Simulation summary

crystal & space group & measured & theory & calculated band gap Eg [eV] \\
\hline
NbSiP & P4/nmm & - & DFT (r2SCAN) & 0.0 \\
Cs2AgBiCl6 double perovskite & Fm-3m & band gap 2.77 eV (elpasolite (double perovskite), powder, indirect) & an optimally tuned hybrid with spin-orbit coupling & 3.5 \\
scheelite-type yttrium orthovanadate & I4₁/a & YVO4 (I41/amd): band gap 3.5 eV & r²SCAN+rVV10 & 3.2 \\
ZrMoTc2 & P4/mmm & - & DFT (r2SCAN) & 0.0 \\
Sr6N3Br2F & P-3m1 & - & hybrid DFT (HSE06) & 2.7 \\
RbK2As & Fm-3m & - & r²SCAN+rVV10 & 1.3 \\
Tl2CdSnTe4 & I-42m & - & r²SCAN+rVV10 & 0.5 \\
Li₃MnCuAs₂ & P6₃mc & - & hybrid DFT (HSE06) & 0.9 \\